{"formula": "3C-SiC", "sg": "F-43m", "case": "Ge on Si's site, neutral", "xc": "PBEsol", "radial distance R of the 4 nearest C atoms from Ge [angstrom]": 1.96, "Ge–C bond-stretching stiffness for each of the 4 C atoms closest to Ge [eV/Å²]": 10.5}
{"formula": "α-cristobalite SiO2(101) with 4.9 Q³ silanols/nm²", "case": "O atom (in C2H7OSi; bonded to H and Si; accepting an H bond from O, donating an H bond to O) of the adsorbed product of the step O-SiMe2(NMe2)* + H2O → O-SiMe2(OH)* + HNMe2 (earlier: SiMe2(NMe2)2 binds at O-H and loses NMe2 as HNMe2), adsorbed at an areal density of 0.61/nm²", "xc": "r2SCAN on r2SCAN+rVV10 geometries", "remark": "the product may have lower forms", "ground-state Bader charge of O [e]": -1.46, "QTAIM charge of O in the presence of the core hole, including the hole's charge [e]": -0.86, "adsorbate Bader electron gain in the core-hole state (overstates charge transfer)": 0.13}
{"formula": "reaction cyclo[C(CH2CH3)CH2CH2CHCH]* → EtCpH* + H* on Ru/Si-terminated CsCl-type RuSi(110)", "case": "EtCpH: 1-ethylcyclopentadiene", "xc": "harmonic transition-state theory on rev-vdW-DF2", "remark": "this method missed its lab check on barriers", "log₁₀ of the forward rate constant kf (s⁻¹) at 200 °C": 6.2, "log₁₀ of the forward rate constant kf (s⁻¹) at 300 °C": 7.4, "log₁₀ of the forward rate constant kf (s⁻¹) at 400 °C": 8.3, "log10 of the reverse rate constant in s⁻¹ at 300 °C, per site at unit coverages": 5.9}
{"formula": "oxygen vacancy in amorphous InGaZnO4 (cooling rate 3 K/ps)", "case": "average of all samples", "xc": "HSE06 (relaxed in HSE06) + transition-state theory with r2SCAN prefactors", "remark": "a learned potential made the glass; not checked against measurements", "activation energy Ea for diffusion of the defect with charge +2 between 100 and 400 °C [eV]": 1.58}
{"formula": "clean Ru(0001) surface", "case": "reaction Ru(cymene)(chd) → C16H21Ru* + H* (by C-H scission; Ru(cymene)(chd) = (1,3-cyclohexadiene)(p-cymene)ruthenium) at a full inhibitor layer of acetylacetone (enol) (bound by Hacac → C5H7O2* + ½ H2; 2.5 per nm²), less one molecule per cell,, 1.57 nm² supercell, gas pressure 10 Pa", "xc": "transition-state theory on rev-vdW-DF2//r2SCAN+rVV10", "remark": "not checked against measurements; a spectator ligand has slipped on or left its metal; assumes that the H is carried off; other bonds change too; the top may be a constrained point on the way into the layer; with estimated vibrations", "log10(r_net / s⁻¹) per site at 150 °C, competing reactions neglected": -1.7, "log10(r_net / s⁻¹) per site at 250 °C, competing reactions neglected": -1.9, "log10(r_net / s⁻¹) per site at 350 °C, competing reactions neglected": -2.0}
{"formula": "H in place of N at the 180° domain wall on (10-10) in wurtzite AlN", "case": "the zigzag inversion boundary IDB*, charge +2, one defect per 93 Å² of wall", "xc": "r2SCAN+rVV10", "remark": "not checked against measurements; uncorrected for its images' field, which can attract the wall", "defect binding energy at the domain wall, where positive values favour binding [eV]": 0.534, "unsigned energy difference of the defect between the two domains [eV]": 0.000}
{"formula": "isolated Tc⁰–Os⁰ atom pair", "case": "ΔE = E_pair − ΣE_atom, lowest electronic state identified", "xc": "scalar-relativistic PBE0", "remark": "not checked against measurements", "interaction energy at a separation of 0.35 Å [eV]": 10860.3, "interaction energy at a separation of 0.4 Å [eV]": 7441.8, "interaction energy at a separation of 0.45 Å [eV]": 5175.7, "interaction energy at a separation of 0.5 Å [eV]": 3652.6, "interaction energy at a separation of 0.6 Å [eV]": 1960.3, "interaction energy at a separation of 0.7 Å [eV]": 1123.3}
{"formula": "SnNi4Sc", "sg": "F-43m, cubic", "case": "geometry optimized at the r²SCAN level", "xc": "r2SCAN with spin–orbit coupling + Boltzmann transport with a constant mean free path", "remark": "the same calculation in r2SCAN missed its lab check", "apparent carrier density 1/(e·abs(⟨RH⟩)) at 295 K [×10²² cm⁻³]": 13.4, "μ_Hall/ℓ (T = 295 K, MFP ℓ in nm) [cm2/V·s]": 0.310}
{"formula": "HfSiO4", "sg": "I4_1/amd, tetragonal", "case": "vacancy on the Si sublattice, spin state with total moment 4 μB for defect charge +2 and 3 μB for defect charge +1, metastable form of the defect at charge +1", "xc": "HISS", "remark": "the same atoms are lower as another defect; this method missed its lab check", "E(+2/+1) - E_VBM [eV]": 1.16, "E_CBM - E(+2/+1) [eV]": 7.05}
{"formula": "half-monolayer (2×1) phase of O in triply coordinated sites on Mo(110)", "case": "surface Mo atom (bonded to O and 10 Mo, and to F of the adsorbate; 1.2 Å below the adsorbate-free surface's top heavy atom; one of 2 alike) beside reacted HF (split into F (on Mo) and H (on Mo)), adsorbed at an areal density of 0.89/nm²", "xc": "RPBE ΔSCF on r2SCAN+rVV10 geometries", "remark": "its lab check passed, but had no case like this; other products may be lower", "Fermi-referenced Mo 3d5/2 XPS binding energy calibrated to a single measured peak [eV]": 228.12, "EB(Mo 3d5/2) − EB(substrate Mo 3d5/2) [eV]": 0.22}
{"formula": "gas-phase dissociative ionization e⁻ + SnH2Me → SnH2 + CH3⁺ + 2 e⁻", "xc": "ωB97M-V//ωB97X-D3(BJ)", "remark": "not checked against measurements", "thermochemical threshold at 0 K [eV]": 11.47}
{"formula": "aqueous [Sn(C3H4N2)(H2O)3]²⁺", "case": "seesaw, singlet, ligand bound by 1 ring N, protonated at ring N; ligand, in any protonation state: imidazole", "xc": "ωB97M-V/SMD//B3LYP-D4 with 12 explicit outer waters", "total IAO charge on the outer water molecules [e]": 0.40}